With r2SCAN+rVV10, we obtain for HfO₂:La,Ce (P21/c monoclinic), La on 6.25% and Ce on 3.12% of cation sites, compensating vacancies on 1.56% of O sites (relaxed lattice parameters and positions (zero stress), one Hf₂₉La₂CeO₆₃ SQS, no configurational averaging) (remark: not checked against measurements) an average high-frequency dielectric constant ε∞ of 4.66.